We ran PBEsol on LiSn2I5 [C2, monoclinic] and found that its average distance from the I site to its first coordination shell is 3.074 Å. We ran r²SCAN on Ag2PbI4 [C2/m, monoclinic] and found that its average distance from the I site to its first coordination shell is 2.948 Å. When Rb3LaI6 [C2/m, monoclinic] is calculated with r²SCAN, the average distance from the I site to its first coordination shell is 3.176 Å.